We ran GGA-PBEsol on AlInPAs (R3m) (biaxial ε∥ = +1%, (0001) plane) and found that its lowest optical phonon frequency at Γ (imaginary shown as negative) is 67.09 cm⁻¹. When AlCuNaS₃ (Imm2) is calculated with MACE-MPA-0 (machine-learned potential), the lowest optical phonon frequency at Γ (imaginary shown as negative) is -244.7 cm⁻¹. We ran GGA-PBE on PbSnSe2 (Pmm2) and found that its lowest optical phonon frequency at Γ (imaginary shown as negative) is -44.51 cm⁻¹. When Al4Sb3Bi (P-4m2) is calculated with GGA-PBE, the lowest optical phonon frequency at Γ (imaginary shown as negative) is 43.09 cm⁻¹. When NbTiSr₂O₆ (P4/mmm) (biaxial ε∥ = +3%, (001) plane) is calculated with MACE-MPA-0 (machine-learned potential), the lowest optical phonon frequency at Γ (imaginary shown as negative) is -46.75 cm⁻¹. We ran SCAN on HfNiSi (F-43m) (+2.25% uniaxial strain along [001]) and found that its lowest optical phonon frequency at Γ (imaginary shown as negative) is 234.8 cm⁻¹. When TaTiCN (P4/mmm) is calculated with PET-MAD-S 1.6 (machine-learned potential), the lowest optical phonon frequency at Γ (imaginary shown as negative) is 128.8 cm⁻¹. When GeSi₅C₅Sn (Pm) is calculated with PET-MAD-S 1.6 (machine-learned potential), the lowest optical phonon frequency at Γ (imaginary shown as negative) is 83.90 cm⁻¹. When GaIn₂Sb₃ (P3m1) is calculated with PET-OMAD-S (machine-learned potential), the lowest optical phonon frequency at Γ (imaginary shown as negative) is 33.73 cm⁻¹. We ran WC on GaAlB₂As₄ (P4̄2m) and found that its lowest optical phonon frequency at Γ (imaginary shown as negative) is 102.5 cm⁻¹. When a 2D slab of WSSe (uniaxial ΔL/L0 = +1% along the in-plane direction orthogonal to a shortest lattice vector) is calculated with Stillinger-Weber (force field), the lowest optical phonon frequency at Γ (imaginary shown as negative) is 126.1 cm⁻¹. We ran PBE+D3(BJ) on SnGeS₂Se₂ (Pm) ([001] axis strained by +2.4%, remaining dimensions unchanged) and found that its lowest optical phonon frequency at Γ (imaginary shown as negative) is 72.28 cm⁻¹.